First-principles data

Compound; Case; Method; Remark; Result
conversion of adsorbed CH3CH and adsorbed oxygen into adsorbed CH3C and adsorbed OH on Ru(10-15); -; rev-vdW-DF2; not checked against measurements; reaction energy E_rxn, non-interacting separate adsorbates -0.18 eV
elementary step AlBrI* → AlBr* + I* at the Al/Sc-terminated (111) surface of Al3Sc; -; rev-vdW-DF2; this method puts whole depositions too far uphill; reaction energy E_rxn, non-interacting separate adsorbates -0.22 eV
the reaction AlCpCl2* → AlCl2* + (Cp)* on Al/Ir-terminated IrAl(110); -; r2SCAN+rVV10//rev-vdW-DF2; this method puts whole depositions too far uphill; reaction energy E_rxn, non-interacting separate adsorbates 0.32 eV
CH2(ads) → CH(ads) + H(ads) on the Co(0001) surface; -; optB88-vdW//rev-vdW-DF2; not checked against measurements; reaction energy E_rxn, non-interacting separate adsorbates -0.37 eV
bare C54-TiSi2(001) slab; "reaction [C5H7O2]* + Ru(tmm)(CO)3 → [C5H7O2]Ru(tmm)(CO)2* + CO (Ru(tmm)(CO)3 = tricarbonyl(trimethylenemethane)ruthenium) at a full inhibitor layer of acetylacetone (enol) (bound by Hacac → C5H7O2* + H*; 2.6 per nm²), 1.57 nm² supercell"; r2SCAN+rVV10; "not checked against measurements; the slab has a lower form"; net reaction energy with reactants and products at infinite separation 1.84 eV
β-Si3N4(0001) with 6.0 OH and 6.0 NH per nm²; reaction O-H* + Hf(MeCp)2Me2 → O-Hf(MeCp)2Me* + CH4 (Hf(MeCp)2Me2 = dimethylbis(methylcyclopentadienyl)hafnium), 1.50 nm² cell; rev-vdW-DF2//r2SCAN+rVV10; "not checked against measurements; the slab has a lower form"; "ΔE_r for forming the adsorbed products from the non-interacting reactants -2.36 eV; net reaction energy with reactants and products at infinite separation -2.22 eV; overall energy change from isolated reactants to isolated products (with annealing of the surface) -2.33 eV; energy cost of desorbing the volatile by-product 0.14 eV"
elementary step CH3NH2* → CH3NH* + H* at the N/Ti-terminated (100) surface of TiN; -; optB88-vdW//rev-vdW-DF2; not checked against measurements; reaction energy E_rxn, non-interacting separate adsorbates 0.64 eV
Al(CH2CHCH2)(CH3)2(ads) → Al(CH3)2(ads) + CH2CHCH2(ads) on mixed-terminated (Al/Ni) NiAl(110); -; optB88-vdW//rev-vdW-DF2; this method puts whole depositions too far uphill; reaction energy E_rxn, non-interacting separate adsorbates -0.15 eV
reaction MoH(Cp)* → Mo(Cp)* + H* on Mo(321); -; RPBE//rev-vdW-DF2; this method puts whole depositions too far uphill; reaction energy E_rxn, non-interacting separate adsorbates -0.11 eV
splitting of adsorbed OH into hydrogen and oxygen adatoms on the nickel-terminated (100) face of delta-phase Ni2Si (axes chosen so that b < a < c); -; optB88-vdW//rev-vdW-DF2; not checked against measurements; reaction energy E_rxn, non-interacting separate adsorbates 0.13 eV
clean Si(001)-2×1, with one As atom in the nearest like top site that isn't bonded to the site; reaction AsH3(g) → AsH2* + H* (dissociative adsorption) at the two atoms of one dimer (bare Si and bare Si), 2.36 nm² cell; RPBE//r2SCAN+rVV10; not checked against measurements; reaction energy relative to the separated reactants -1.94 eV
the reaction SiHN(CH3)2* → N(CH3)2* + SiH* on Si-terminated tetragonal MoSi2(112); -; rev-vdW-DF2; "not checked against measurements; the surface itself rearranges"; reaction energy E_rxn, non-interacting separate adsorbates 0.02 eV
the reaction SiHF2* → SiF2* + H* on Si-terminated NbSi2(10-12); -; r2SCAN+rVV10//rev-vdW-DF2; not checked against measurements; reaction energy E_rxn, non-interacting separate adsorbates -0.22 eV
amorphous SiO2 with 4.1×10¹⁴ OH/cm²; "reaction O-H* + Ru(EtCp)2 → O-Ru(EtCp)* + EtCpH (Ru(EtCp)2 = bis(ethylcyclopentadienyl)ruthenium) at a full inhibitor layer of benzotriazole (bound by benzotriazole + OH* → C6H4N3* + H2O; 2.1 per nm²), 1.45 nm² supercell"; r2SCAN+rVV10; "not checked against measurements; one patch of a glass that a learned potential made; the separated products may be too high; the slab has a lower form"; net reaction energy with reactants and products at infinite separation 1.75 eV
CH3CCH(ads) → CH2CCH(ads) + H(ads) on the Rh(211) surface; -; rev-vdW-DF2; not checked against measurements; reaction energy E_rxn, non-interacting separate adsorbates -0.03 eV
elementary step Ta(CH3O)3N(ad) → Ta(CH3O)2N(ad) + CH3O(ad) on ε-TaN(10-11) terminated by N atoms; -; rev-vdW-DF2; this method puts whole depositions too far uphill; reaction energy E_rxn, non-interacting separate adsorbates -0.74 eV
formation of Ta(CO)4* and cyclo[CCHCHCHCH]* from Ta(cyclo[CCHCHCHCH])(CO)4* on the Al3Ta(110) surface terminated by Al atoms; -; RPBE//rev-vdW-DF2; this method puts whole depositions too far uphill; reaction energy E_rxn, non-interacting separate adsorbates -0.34 eV
the reaction MoO2(NH)Cl2* → MoO2Cl2* + NH* on Mo/N-terminated β-Mo2N(001); -; optB88-vdW//rev-vdW-DF2; this method puts whole depositions too far uphill; reaction energy E_rxn, non-interacting separate adsorbates -1.42 eV
pristine W(110); "reaction triazole → C2H2N3* + H* (by N-H scission; triazole = 1,2,4-triazole), 1.13 nm² supercell"; r2SCAN+rVV10; not checked against measurements; reaction energy from the separated reactants to the adsorbed products, with the surface annealed -2.97 eV
amorphous phase of AlN; reaction Al-N + H2 → Al-H + H-N of one molecule with one Al-N bond, one reaction site selected for a low transition state, bond length 2.04 Å, 4 N on the attacked Al, 4 Al on the leaving N, angles to that bond at N of 87°, 114° and 116°; PBE0-D3(BJ) on r2SCAN+rVV10 geometries; "the same calculation in r2SCAN+rVV10 missed its lab check on reaction energies; a learned potential made the glass; the search is unsure in glasses with a metal"; Δ_rE relative to the infinitely separated molecule and glass, negative if exoergic -0.06 eV
elementary step SiH2CH2CHCH2* → SiHCH2CHCH2* + H* at the Co/Si-terminated (110) surface of CoSi2; -; r2SCAN+rVV10//rev-vdW-DF2; "not checked against measurements; the surface itself rearranges"; reaction energy E_rxn, non-interacting separate adsorbates -0.01 eV
splitting of SiClOH* into OH* and SiCl* on the tetragonal WSi2(112) surface with silicon as the outermost layer; -; RPBE//rev-vdW-DF2; not checked against measurements; reaction energy E_rxn, non-interacting separate adsorbates -0.27 eV
amorphous WO3 with an OH density of 4.1 nm⁻², as a model of native W oxide; reaction O-H* + MoO2Cl2 → O-MoOCl2(OH)*, 1.46 nm² supercell; rev-vdW-DF2//r2SCAN+rVV10; "not checked against measurements; one patch of a glass that a learned potential made"; ΔE_r for forming the adsorbed products from the non-interacting reactants -0.65 eV
SiH3I* dissociation to SiH3* + I* on Si-terminated PtSi(011) (cell axes ordered b < a < c); -; rev-vdW-DF2; not checked against measurements; reaction energy E_rxn, non-interacting separate adsorbates -1.37 eV
Ir(CH2CHCH2)3* dissociation to Ir(CH2CHCH2)2(CH2CCH2)* + H* on Si-terminated IrSi(011) (cell axes ordered b < a < c); -; optB88-vdW//rev-vdW-DF2; this method puts whole depositions too far uphill; reaction energy E_rxn, non-interacting separate adsorbates -0.86 eV
pristine Cu(111); "reaction HfCp(NMe2)3 → C11H22HfN3* + H* (by C-H scission; HfCp(NMe2)3 = (cyclopentadienyl)tris(dimethylamido)hafnium) at a full inhibitor layer of butyl(dimethylamino)dimethylsilane (bound by SiMe2(nBu)(NMe2) → SiC8H20N* + ½ H2; 1.3 per nm²), 1.48 nm² supercell"; rev-vdW-DF2//r2SCAN+rVV10; "not checked against measurements; a product has no bond to the surface, and might desorb"; ΔE_r for forming the adsorbed products from the non-interacting reactants 0.50 eV
reaction TaH3Cp2* → TaH2Cp2* + H* on Si-terminated TaSi2(10-12); -; RPBE//rev-vdW-DF2; this method puts whole depositions too far uphill; reaction energy E_rxn, non-interacting separate adsorbates -0.78 eV
amorphous TiO2 with 4.1×10¹⁴ OH/cm²; reaction Ru(cymene)(chd) → Ru(cymene)* + chd (Ru(cymene)(chd) = (1,3-cyclohexadiene)(p-cymene)ruthenium), 1.46 nm² supercell; HSE06-D3(BJ)//r2SCAN+rVV10; "not checked against measurements; one patch of a glass that a learned potential made"; "ΔE_r for forming the adsorbed products from the non-interacting reactants -0.47 eV; net reaction energy with reactants and products at infinite separation 0.57 eV; energy cost of desorbing the volatile by-product 1.04 eV"
(2×1) Si(100) with one chlorine atom chemisorbed on each atom of the surface dimers; "etch step (*O)(*Si)(*SiCl)SiCl + Cl2(g) → (*O)(*Si)SiCl2 + *SiCl2 (Cl2 breaking the Si-Si dimer bond; O inserted in one of its back bonds), 1.18 nm² surface cell"; RPBE//r2SCAN+rVV10; "not checked against measurements; the molecule's second half may instead land elsewhere or escape"; reaction energy from separated reactants to product -0.78 eV
otherwise H-passivated 4H-SiC(0001) surface with bilayer-high steps; "reaction CH3* + H* → CH2* + H2(g) (elimination from an adsorbed fragment; the group's H leaves with the other site's H, and its C atom bonds to that site) at an atom of a step's edge and a top atom bonded to it (C-CH3 and Si-H), 2.62 nm² surface cell"; HSE06-D3(BJ)//r2SCAN+rVV10; not checked against measurements; "net reaction energy to the desorbed, separated products 2.44 eV; reaction energy ΔE before by-product desorption, products adsorbed 2.38 eV; energy needed to release the adsorbed product into the gas phase 0.06 eV"
the reaction CCN* → C2* + N* on Al-terminated θ-CuAl2(001); -; RPBE//rev-vdW-DF2; not checked against measurements; reaction energy E_rxn, non-interacting separate adsorbates 0.10 eV
Ge(001)-2x1:H; reaction H* + H* → H2(g) (recombinative desorption) with one atom from each of two neighbouring top atoms that aren't dimerised (GeH-H and GeH-H), 2.56 nm² surface cell; r2SCAN+rVV10; not checked against measurements; "net reaction energy to the desorbed, separated products -0.02 eV; reaction energy ΔE before by-product desorption, products adsorbed -0.03 eV; energy needed to release the adsorbed product into the gas phase 0.01 eV"